Simulation summary

DFT-PBEsol run on Cs₂CdSeSO₆ in R3̄m, no. 166, ordered, space group R3̄m, 0% unlike pairs finished: total energy with respect to the R3m-ordered phase = 2.102 meV atom⁻¹